{"compound": "α-aluminium oxide", "space_group": "R-3c, No. 167", "system": "Ca–Zr complex (Ca_{Al}–Zr_{Al}), ground-state structure at each charge state q", "method": "DD-r2SCAN", "remark": "not checked against measurements", "(0/-1) CTL above the VBM [eV]": 7.65, "∂(ε(0/-1) − E_VBM)/∂P [meV/GPa]": 16, "d[E_C − ε(0/-1)]/dP [meV/GPa]": 35}
{"compound": "gallium(III) nitride", "system": "Al–Li complex (Al_{Ga}–Li_{Ga}), spin magnetic moments of 2 and 1 μB in charge states 0 and -1, respectively", "method": "HSE06", "(0/-1) CTL above the VBM [eV]": 0.60, "(0/-1) CTL below the CBM [eV]": 2.61}
{"compound": "monoclinic gallia", "system": "Ge–Mg complex (Ge_{Ga}–Mg_{Ga}), ground-state structure at each charge state q", "method": "HSEsol", "remark": "not checked against measurements", "(+1/0) CTL above the VBM [eV]": 0.44, "∂(ε(+1/0) − E_VBM)/∂P [meV/GPa]": -11, "d[E_C − ε(+1/0)]/dP [meV/GPa]": 55}
{"compound": "cubic zinc(II) sulfide", "system": "Ru substituting for Zn (Ru_{Zn})", "method": "DD-RSH-CAM", "remark": "less sure for a partly filled d or f shell", "(+2/+1) CTL above the VBM [eV]": 0.75, "(+2/+1) CTL below the CBM [eV]": 3.34, "(+1/0) CTL above the VBM [eV]": 1.33, "(+1/0) CTL below the CBM [eV]": 2.77, "(0/-1) CTL above the VBM [eV]": 2.73, "(0/-1) CTL below the CBM [eV]": 1.37}